Simulation summary

ScZrC2 (No. 166); r²SCAN; average volume per atom 13.0 Å³ per atom
K2PdBi2 (No. 63), spin polarisation off; PBE; computed band gap 0.00 eV
LiPdB (No. 216); r²SCAN; ΔEf 0.00 eV atom⁻¹
MgNiIrGa (No. 216); r²SCAN; maximum local moment m_max 0.30 μB; saturation magnetic polarisation Js 0.07 T; spin polarization ratio at the Fermi energy (absolute value) 30 %; energy of the lowest non-ferromagnetic order relative to the ferromagnetic state 6.1 meV per magnetic atom
Sr2Ta2O7 (Cmcm); r²SCAN; crystal density 6.99 g cm⁻³; decomposition energy (negative if stable) -11 meV per atom; cohesive energy Ec 6.91 eV atom⁻¹
CsBO2 (No. 36); HSE06; computed band gap 5.47 eV
ThMn6Sn6 (P6/mmm); r2SCAN+rVV10; ΔEf -0.20 eV atom⁻¹
Pb2In2Sb2Te3 (R-3m); r2SCAN+rVV10; average volume per atom 36.2 Å³ per atom
ThOsPtSi2 (No. 129); r²SCAN; elastic shear modulus 86 GPa; Young's modulus of elasticity 225 GPa
K2MgH4 (No. 139); r²SCAN; crystal density 1.63 g cm⁻³; decomposition energy (negative if stable) -6 meV per atom; cohesive energy Ec 2.17 eV atom⁻¹
MnBr2 (Pnnm); r2SCAN+U+rVV10; average volume per atom 26.4 Å³ per atom
KAgS (P63/mmc), compare: structure; RPBE; V_RPBE 27.73 Å³ per atom; formation energy computed using the RPBE functional -0.641 eV atom⁻¹
LuYNi2Sn (No. 59); r²SCAN; incompressibility 101 GPa
Fe(OH)3 (No. 173); r2SCAN+rVV10; average volume per atom 7.3 Å³ per atom
La2CCl (No. 166); PBE; ΔEf -1.04 eV atom⁻¹
CrWO4 (No. 65); r2SCAN+U; average volume per atom 10.7 Å³ per atom